Calculated properties

The band of the Si-O stretch of OH bonded to Si (3 modes per cell) at the reacting site after the step O-HfCl3* + MeNH2 → O-HfCl2(NHMe)* + HCl (earlier: HfCl4 binds at O-H and loses Cl as HCl) on OH-terminated α-cristobalite SiO2(101) with 4.9 single Si-OH groups per nm² (1.6 nm² cell) was studied in DFT-PBEsol (remark: another conformer than in r2SCAN+rVV10; the product may have lower forms), where its mean bond distance of the stretching bonds equals 1.623 Å.
Within rev-vdW-DF2, the loss of one H atom from adsorbed N2H4 to the Mo(321) surface, leaving NH2NH* and H*, at a fluorine precoverage of 10.8 atoms per nm² (1.11 nm² cell) (remark: this method missed its lab check on clean surfaces' barriers; any barrier to entering the layer is left out) is found to have an apparent activation energy relative to the gas-phase reactant of -0.56 eV.